A complex of N at the O position and Si at the La position (N_O–Si_La) in hexagonal lanthanum oxide (charge +1, spin 1/2, on the O site with 6 La at a mean 2.73 Å, about Cs symmetry, nucleus: La with 6 O at 2.39 to 2.73 Å and 1 N at 2.41 Å, 2.41 Å from the atom with the most spin) was studied in HSE06 (remark: this charge is never the stable one; the isotropic part lacks core polarization), where its smallest-magnitude principal value of the HFC tensor A(¹³⁹La) equals 218 MHz, its middle eigenvalue of the ¹³⁹La hyperfine interaction tensor (ordered by absolute value) equals 218 MHz and its eigenvalue of the ¹³⁹La hyperfine interaction tensor with the largest absolute value equals 409 MHz.